DFT results

Task: estimate the LC-ωPBE-D3(BJ)/SMD//B3LYP-D4 result for the aqueous oxidation of the Si-Si bond of SiHF-Si on an edge of a ten-atom cage cut from silicon and capped with H, as on a (100) face (a cluster model of silicon) by peracetic acid (1 M etchant, +3 explicit H2O, multi-step oxidation) (remark: this method missed its lab check; a structure keeps a stray imaginary mode).
Answer: Gibbs energy of the second transition state relative to the separated reactants (Si-O forms, Si-Si breaks, O-O breaks and 2 H transfers, 25 °C) 86.8 kJ/mol

Q: What does ωB97M-V/SMD//B3LYP-D4 give for the aqueous cleavage of the Si-Si bond of SiH(OH)-Si on an edge of a ten-atom cage cut from silicon and capped with H, as on a (100) face (a cluster model of silicon) by F⁻ (3 further explicit waters, etchant at 1 mol/L, associative path) (remark: this method missed its lab check; no saddle was found, so a constrained structure stands in for it)?
A: The Gibbs energy of the second transition state relative to the separated reactants (Si-Si breaks, 25 °C) is 35.0 kJ/mol.

Q: What does ωB97M-V/SMD//B3LYP-D4 give for HF-induced splitting of Si(GeH3)(OH)2-GeH3 (SiGe model cluster) at its Si–Ge bond under aqueous conditions (3 added explicit waters, c(etchant) = 1 mol/L, along the associative path) (remark: this method missed its lab check; the vibrations don't confirm a saddle)?
A: The Gibbs energy of the second transition state relative to the separated reactants (Si-Ge breaks, 25 °C) is 52.2 kJ/mol.

Task: estimate the ωB97M-V/C-PCM//B3LYP-D4 result for H3PO4-induced splitting of GeH2(SiH3)-OH (SiGe model cluster) at its Ge–O bond under aqueous conditions (3 added explicit waters, c(etchant) = 1 mol/L, along the associative path) (remark: this method missed its lab check; no saddle was found, so a constrained structure stands in for it).
Answer: Gibbs energy of the second transition state relative to the separated reactants (Ge-O breaks, 25 °C) 9.9 kJ/mol

Task: estimate the PBE0-D3(BJ)/SMD//B3LYP-D4 result for the aqueous oxidation of the Si-Sb bond of SiH2(OH)-SbH2 (a cluster model of antimony-doped silicon) by peracetic acid (1 M etchant, +3 explicit H2O, multi-step oxidation) (remark: this method missed its lab check; in ωB97M-V/SMD it lies below a neighboring minimum, so is no barrier from that side).
Answer: Gibbs energy of the second transition state relative to the separated reactants (H transfer, 25 °C) -226.6 kJ/mol

Task: estimate the LC-ωPBE-D3(BJ)/SMD//B3LYP-D4 result for Si–N bond rupture upon HF attack on the silicon nitride model compound Si(NHSiH3)F2-NHSiH3 in aqueous media (3 added explicit waters, c(etchant) = 1 mol/L, along the associative path) (remark: this method missed its lab check; in ωB97M-V/SMD it lies below a neighboring minimum, so is no barrier from that side).
Answer: Gibbs energy of the second transition state relative to the separated reactants (H transfer, 25 °C) 11.8 kJ/mol

Q: What does ωB97M-V/C-PCM//B3LYP-D4 give for Si-N bond breaking by acid hydrolysis (H3O⁺ in water, Si3N4 cluster model Si(NH2)F2-NHSiH3) (3 added explicit waters, c(etchant) = 1 mol/L, along the associative path) (remark: this method missed its lab check; in ωB97M-V/SMD it lies below a neighboring minimum, so is no barrier from that side)?
A: The Gibbs energy of the second transition state relative to the separated reactants (H transfer, 25 °C) is -8.1 kJ/mol.

Q: What does ωB97M-V/SMD//B3LYP-D4 give for the reaction of GeH3-OH with HCl in water that breaks the Ge-O bond (associative reaction path, 1 M etchant as a preformed complex, 3 added explicit waters) (remark: this method missed its lab check; no saddle was found, so a constrained structure stands in for it)?
A: The Gibbs energy of the second transition state relative to the separated reactants (Ge-O breaks, 25 °C) is -1.0 kJ/mol.

Q: What does LC-ωPBE-D3(BJ)/SMD//B3LYP-D4 give for the aqueous cleavage of the Si-N bond of Si(NHSiH3)3-NH2 (a cluster model of silicon nitride) by HF with HCl (3 further explicit waters, etchant at 1 mol/L, its parts already together, associative path) (remark: this method missed its lab check; in ωB97M-V/SMD it lies below a neighboring minimum, so is no barrier from that side)?
A: The Gibbs energy of the second transition state relative to the separated reactants (H transfer, 25 °C) is -57.7 kJ/mol.

Task: estimate the ωB97M-V/SMD//B3LYP-D4 result for H3O⁺-assisted hydrolysis of Si(OH)3–OSi(OH)3 (a cluster mimicking SiO2) at the Si–O bond in water (4 added explicit waters, c(etchant) = 1 mol/L, along the associative path) (remark: this method missed its lab check; in ωB97M-V/SMD it lies below a neighboring minimum, so is no barrier from that side; probably too high, as the hydronium must stay beside the bond).
Answer: Gibbs energy of the second transition state relative to the separated reactants (H transfer, 25 °C) 71.2 kJ/mol

Q: What does ωB97M-V/C-PCM//B3LYP-D4 give for the aqueous cleavage of the Si-F bond of Si(OH)3-F by water (helped by NH4⁺) (3 added explicit waters, c(etchant) = 1 mol/L, along the associative path) (remark: this method missed its lab check; in ωB97M-V/SMD it lies below a neighboring minimum, so is no barrier from that side)?
A: The Gibbs energy of the second transition state relative to the separated reactants (H transfer, 25 °C) is 54.0 kJ/mol.

Task: estimate the ωB97M-V/C-PCM//B3LYP-D4 result for the H2SO4-promoted aqueous hydrolysis of the B–O bond in the borosilicate glass model cluster B(OH)2–OSi(OH)3 (associative reaction path, 1 M etchant as a preformed complex, 3 added explicit waters) (remark: this method missed its lab check; in ωB97M-V/SMD it lies below a neighboring minimum, so is no barrier from that side).
Answer: Gibbs energy of the second transition state relative to the separated reactants (2 H transfers, 25 °C) 54.2 kJ/mol